Calculated properties

P63/mmc Dy(10-10) on I-42d AgInSe2(101) was studied in r²SCAN+rVV10 (remark: this method failed a lab check: work of separation), where its W_sep equals 2.62 J m⁻².